- Ge (Fd-3m) with Bi on 1.56% of the Ge sites (6.8×10²⁰ cm⁻³), periodic array of neutral dopants, at the undoped r2SCAN lattice, no spin-orbit coupling, conduction band edge taken at L: TASK on r2SCAN geometries (remark: not checked against measurements) ratio of doped to pristine band group velocity at the Fermi level, with supercell folding corrected for 0.95, unfolded-band spectral weight at kF 87 %, Bi band character at EF 7.3 %, host band weight on the substitution site before doping (at the Fermi surface) 1.6 %
- gas-phase dissociation CF3CH=CHF⁺ → CF3⁺ + CHF=CH, parent molecule: (E)-1,3,3,3-tetrafluoropropene: ωB97M-V//ωB97X-D3(BJ) (remark: not checked against measurements) dissociation energy at 0 K 3.07 eV
- w-ZnO, (0001) film at +3% biaxial strain, lowest unconstrained path found for polarization reversal in 48 formula units: DFT (r2SCAN) (remark: not checked against measurements) switching barrier Eb 48.4 meV per formula unit
- gas-phase dissociation TiMeCl → TiMe + Cl: B2GP-PLYP-D3(BJ)//ωB97X-D3(BJ) (remark: not checked against measurements) BDE at 0 K 4.98 eV
- pair of neutral Cl and Cu atoms in vacuum, lowest electronic state found, spin-unrestricted: scalar-relativistic r2SCAN expectation value of S² at a separation of 0.5 Å 0.00, expectation value of S² at a separation of 0.6 Å 0.00, expectation value of S² at a separation of 0.7 Å 0.00, expectation value of S² at a separation of 0.8 Å 0.00, expectation value of S² at a separation of 0.9 Å 0.00, expectation value of S² at a separation of 1 Å 0.00
- clean NiAl(110) slab, surface Al atom (bonded to 6 Ni and 2 Al, and to N of the adsorbate; 0.2 Å above the adsorbate-free surface's top heavy atom) beside intact adsorbed pyridine, coverage 1.08 per nm²: PBEsol ΔSCF on r2SCAN+rVV10 geometries (remark: its lab check passed, but had no case like this; its calibration, in a metal, may not carry over) Al 2p3/2 core-level binding energy relative to EF (calibrated against one experimental peak) 72.76 eV
- clean tungsten (110) surface, bis(ethylcyclopentadienyl)ruthenium adsorbed on a full inhibitor layer of butylphosphonic acid (bound by BuPO3H2 → PC4H10O3* + ½ H2; 5.4 per nm²), less one molecule per cell,, 1.48 nm² cell, gas at 10 Pa: transition-state theory on r2SCAN+rVV10 (remark: not checked against measurements; the reference layer relaxed to a lower form; with estimated vibrations) log10 θeq of the intact molecule at 250 °C, neglecting reactions -9.7
- α-Al2O3 in R-3c, Mg on Al's site: hybrid DFT (HSE06) (remark: a lower state may be missing; not checked against measurements) zero-phonon line for electron capture in charge state 0 7.41 eV, reorganisation energy λ for electron capture by a centre of charge 0 1.39 eV, avg. phonon energy (e⁻ capture at q = 0) 76 meV, lower bound on the Huang–Rhys factor S for electron capture in charge state 0 18.4, classical energy barrier to non-radiative electron capture by the defect in charge state 0 6.53 eV, luminescence band maximum for radiative capture of an electron by the defect with charge 0 6.02 eV
- elementary step CO₂* + * → CO* + O* on Ru(101̄5): harmonic transition-state theory on optB88-vdW//rev-vdW-DF2 (remark: the same calculation in rev-vdW-DF2 missed its lab check on barriers) log10 of the forward rate constant in s⁻¹ at 200 °C 7.6, log10 of the forward rate constant in s⁻¹ at 300 °C 8.6, log10 of the forward rate constant in s⁻¹ at 400 °C 9.3, log₁₀(k_−1/s⁻¹), reverse step, per site with θ = 1 for each reacting adsorbate, T = 300 °C -0.3, log10 of the probability of reaction per surface impingement from the gas at 300 °C 0.0
- amorphous SiO₂ surface with 4.1 OH groups per nm², band of the antisymmetric C-H stretch of CH2 bonded to C and Si (mixed with the antisymmetric C-H stretch of CH2 bonded to two C; one mode per cell) at the reacting site after the step O-H* + Si(nPr)(OMe)3 → O-Si(nPr)(OMe)2* + MeOH, 1.5 nm² cell: DFT (PBEsol) (remark: one small patch, and a learned potential made the glass; the product may have lower forms) mean length of the bonds involved in the stretch 1.109 Å
- Nb₂Be₁₇ in R3̄m, r2SCAN structure: r2SCAN+SOC + Boltzmann transport with a constant mean free path (remark: not checked against measurements) transverse orbital magnetoresistance ratio averaged over three axes for field times mean free path of 100 T nm 1.7 %, transverse orbital magnetoresistance ratio averaged over three axes for field times mean free path of 1000 T nm 45 %, orbital contribution to the longitudinal magnetoresistance at Bλ = 100 T nm, averaged over x, y and z 1.1 %, orbital contribution to the longitudinal magnetoresistance at Bλ = 1000 T nm, averaged over x, y and z 34 %
- otherwise hydrogen-covered 4H-SiC(0001̄), reaction PH2* → PH* + H* (decomposition of an adsorbed fragment; the group's H moves to a surface C atom that is two bonds from its site) at two neighbouring top atoms (C-PH2 and bare C), 0.98 nm² cell: r2SCAN+rVV10 (remark: this method missed its lab check on barriers) activation barrier 0.51 eV, reverse barrier 1.46 eV
- (CH₃)₃CN adlayer on the Si-terminated Mo₃Si(110) surface, 1.35 nm² cell: optB88-vdW//rev-vdW-DF2 (remark: not checked against measurements; the surface itself rearranges; a forced packing, past saturation; may be far too high, as forms that rebuild the surface were set aside) coverage-dependent average formation energy per adsorbate, θ = 5.9 nm⁻², relative to CH₄, NH₃ and H₂ in the gas phase 4.25 eV
- Si₀.₅Ge₀.₅(100)-(2×1), with one H on each dimer atom, etch step (*Ge)2GeF2 + HF(g) + H2O(g) → (*Ge)GeF3 + *GeH + H2O(g) (HF breaking the Ge-Ge back bond, with H2O as the proton's relay; once the site has reacted with 1 HF), 1.22 nm² cell: rev-vdW-DF2//r2SCAN+rVV10 (remark: r2SCAN+rVV10 missed its lab check on barriers; one random arrangement of the alloy) activation barrier relative to the adsorbed state 1.65 eV, TS energy relative to separated reactants 0.72 eV, barrier for the reverse step, starting from the adsorbed products 1.05 eV
- gaseous FeCl(CO)4, name: tetracarbonylchloroiron: r2SCAN-D4//ωB97X-D3(BJ) (remark: not checked against measurements) vertical ionisation energy (VIE) 8.49 eV
- gaseous MoO2(OMe)2, name: dimethoxodioxomolybdenum: B2GP-PLYP-D3(BJ)//ωB97X-D3(BJ) (remark: not checked against measurements) adiabatic ionization energy 10.30 eV, vertical electron affinity -0.36 eV, adiabatic electron affinity (AEA) 1.09 eV, anion vertical detachment energy 1.84 eV
- TS1 structure on the aqueous-phase pathway for Si–O scission of Si(OSiH₃)₂Cl-OSiH₃ (a molecular model of SiO₂) by the HF₂⁻ anion, 3 further explicit waters, etchant at 1 mol/L, associative path; at this point: Si-F forms: B3LYP-D4/C-PCM Si–O distance to the leaving group 1.617 Å, magnitude of the unstable-mode frequency 109 cm-1, d(Si–F) of the forming bond 2.360 Å, angle of the bond being formed to the leaving-group bond 81 °
- amorphous InGaZnO4, In atom (bonded to 5 O; 2.57 Å from the defect) at interstitial H (charge +1; as a hydroxyl; nearest metals Ga at 2.4 Å, In at 2.6 Å, Ga at 2.8 Å, Ga at 2.9 Å and Zn at 3.0 Å): LAK on r2SCAN geometries (remark: such values missed their lab check, which had only other elements; a learned potential made the glass; includes a lasting rearrangement of the glass) quadrupole coupling constant C_Q of ¹¹⁵In -275 MHz
- MoSi2, step along [1-10] on the (110) surface, C11b structure, unreconstructed, one layer high, from the vicinal (2 2 -1) surface with terraces 15.6 Å wide, lowest-energy edge termination in PBEsol at midway chemical potentials, whose least coordinated atom is Si with 5 neighbours, with 1 more Si atom per period than the crystal and its terraces would have: r2SCAN+rVV10 on rescaled PBEsol geometries (remark: such dipoles came out smaller than the few measured ones) dipole moment per step-edge period μ_step (positive for a work function decrease) -0.187 D
- bixbyite In2O3 in Ia-3, Cr on In's site, in its lowest form at each charge: hybrid DFT (HSE06) (remark: the supercell may bias an open shell's anisotropy; not checked against measurements) slope of the defect formation energy versus biaxial strain in the (001) plane (tensile positive) for charge state 0 92 meV/%, strain derivative of the defect formation energy for uniaxial stress along [110] (tensile strain positive), charge state 0, minimum over defect orientations 26 meV/%, rate of change of the formation energy with uniaxial-stress tensile strain along [110], q = 0, highest value over orientations 36 meV/%
- amorphous In-Ga-Zn-O (In:Ga:Zn = 5:1:6), O atom (bonded to 4 Zn; 3.18 Å from the defect) at an O vacancy (charge 0; the missing O was bonded to 2 In and 2 Zn; nearest metals Zn at 1.7 Å, In at 1.8 Å, In at 2.0 Å, Zn at 2.4 Å and Zn at 3.1 Å): DFT (r2SCAN) (remark: such values missed their lab check; a learned potential made the glass) ¹⁷O QCC (C_Q) -2.09 MHz, electric field gradient asymmetry parameter 0.17
- the reaction CCCH2O* → CH2CC* + O* on Cu(111): RPBE//rev-vdW-DF2 (remark: not checked against measurements) surface reaction energy ΔE, each adsorbate in its own cell 0.28 eV
- amorphous In-Ga-Zn-O (In:Ga:Zn = 1:1:2), O atom (bonded to 3 Ga; to 1 In and 3 Ga without the defect; 3.42 Å from the defect) at interstitial H (charge -1; as H on metal; nearest metals Zn at 1.7 Å, Zn at 1.7 Å, Ga at 2.5 Å, Zn at 3.0 Å and Ga at 3.2 Å): HSE06 on r2SCAN geometries (remark: such values missed their lab check; a learned potential made the glass; usually not the lowest form at this charge) ¹⁷O QCC (C_Q) -3.64 MHz
- dissociative electron capture by gaseous Ni(CO)₂(NH₃) to form the Ni(CO)₂⁻ anion and neutral NH₃: r2SCAN-D4//ωB97X-D3(BJ) (remark: not checked against measurements; the double hybrid and the other functionals disagree) thermochemical threshold at 0 K 0.33 eV